Q: What does r2SCAN on HSE06 geometries give for the O(i)-N(i) complex in 4H-carborundum (4H polytype, charge +2, spin 1/2, about Cs symmetry, nucleus: Si with 1 N at 1.68 Å, 1 O at 1.74 Å and 2 C at 1.77 Å, 1.68 Å from the atom with the most spin)?
A: The net unpaired spin inside the atomic Voronoi polyhedron is 0.000 electrons.

Task: estimate the PBEsol on HSE06 geometries result for interstitial Zr in diamond cubic Si (Fd-3m) (charge +1, spin 3/2, about Td symmetry, nucleus: Si with 4 Si at 2.34 to 2.47 Å and 1 Zr at 2.81 Å, 2.81 Å from the atom with the most spin, mean of 6 alike).
Answer: net unpaired spin inside the atomic Voronoi polyhedron 0.123 electrons